Computed values

formula & symmetry & theory & remark & total magnetic moment per atom [μB/atom] \\
\hline
tetragonal Rb$_{2}$MgCrF$_{6}$ & P4/mmm & r²SCAN+U & - & 0.00 \\
orthorhombic HfP$_{2}$ & Pnma & r2SCAN & - & 0.00 \\
hexagonal U$_{3}$Co$_{9}$Ge$_{2}$B$_{4}$ & P6/mmm & r2SCAN & - & 0.36 \\
Mn7PoO12 & Im-3 & r2SCAN & the magnetic order is undecided & 1.05 \\
cubic BaV$_{2}$O$_{6}$ & Fd$\bar{3}$m & r2SCAN & - & 0.00 \\
Na2La2HgO5 & R-3m & r2SCAN & - & 0.00 \\
triclinic Na$_{11}$Ni$_{4}$Te$_{3}$O$_{19}$ & P1 & r²SCAN+U & the magnetic order is undecided & 0.03 \\
Zn2ScF7 & I4/mmm & r2SCAN & - & 0.00 \\